* SrCu2O3 [Pmmn]: r2SCAN+D4 volume 13.0 Å3/atom